First-principles data

formula  symmetry  system  functional  remark  result
Ru₂CaAs₂  I4/mmm  (001) surface, terminated by As over 2 Ru  r²SCAN  -  work function 4.81 eV
Sn₂CaF₆  P1̄  substitutional La impurity at the Ca site, under the most favorable growth conditions for the defect  r2SCAN+rVV10 with HSE06 band edges  -  formation energy with Fermi level in mid gap 0.50 eV
SbN₂F₅  Immm  (010) surface, terminated by 2 F over N, from the bulk band edges  HSE06  -  ionization potential 12.02 eV
InP  F-43m  S migration by the vacancy mechanism, zinc-blende, on P's site, paired with a vacancy of P, charge +2  r²SCAN  The guest and the vacancy have formal charges of one sign, so they may repel, and be kept together only by the definition  migration barrier (in all three dimensions) 2.31 eV
ordoñezite (zinc antimonate)  -  Zn monovacancy, under the most favorable growth conditions for the defect  r2SCAN with HSE06 band edges  further charges may be stable  formation energy with Fermi level at valence band top (charge +2) 3.09 eV; formation energy with Fermi level at valence band top (charge 0) 5.04 eV; formation energy with Fermi level at valence band top (charge -1) 5.55 eV; formation energy with Fermi level at valence band top (charge -2) 6.80 eV
ε-diiron nitride  -  (0001) surface, terminated by half a layer of N over 3 Fe  r²SCAN  -  work function 5.20 eV
Sn₀.₆₁₉Ge₀.₃₈₁O₂  P4₂/mnm  random-alloy phase  r²SCAN  -  energy of formation -1.81 eV per atom
Rh₃MgSr₃  Cmcm  (010) surface, terminated by 2 Sr over Rh  r²SCAN  -  tensile surface stress averaged over directions 1.1 N/m
CaBiS2F  P4/nmm  (112) surface, ending in S (out of CaS) over Bi, half a plane of F, S, Ca (out of CaS) and CaS, from the bulk band edges  HSE06  -  ionization potential 5.13 eV
InP3  R-3m  (01-12) surface, ending in 2 P over P  r²SCAN  -  tensile surface stress averaged over directions 0.6 N/m
Ni₃Nd₄O₈  I4/mmm  (101) surface, terminated by half a layer of O over Nd, O, Nd, O and NiO  r2SCAN+U  -  surface energy 1.35 J/m²
alpha-Al2O3  R-3c  Ge on Al's site next to Ti on Al's site  HSE06  some electrons of Ge_Al–Ti_Al(-3) may be the host's own; another spin is within 0.1 eV  net spin moment (charge -3) 1 μB